Computed values

With optB88-vdW, we obtain for a neutral S vacancy defect (site 1 of 8) in a sheet of Nb₂SnPtS₈ (36-atom host supercell) a N(E) within ~0.4 eV of EF of 0.329 states/eV per atom.